{"compound": "rutile-phase TiO2 containing 4 In and 4 Ta in place of Ti atoms per 8 formula units", "system": "lowest arrangement found, stress-free, space group P-421m, the ideal rutile cell's axes a ≤ b, single domain at 0 K and fixed strain", "method": "LDA", "remark": "the same calculation in r2SCAN+rVV10 missed its lab check; undoped rutile TiO2 comes out much too soft", "mean static permittivity": 27.5, "static permittivity along a": 30.8, "static permittivity along b": 30.8, "static permittivity along c": 20.8}